PBE+D3(BJ) gives ordered WSe1.5Te0.5 (P3m1) (+1% isotropic strain within the (0001) plane) a lattice parameter a of 3.367 Å, a c of 12.98 Å, a mass density of 9.546 g/cm^3, a mean nearest-neighbour distance of 2.577 Å, a shortest center-to-vertex distance in the Se coordination polyhedron of 2.543 Å and a d_max from Se to its first coordination shell of 2.554 Å.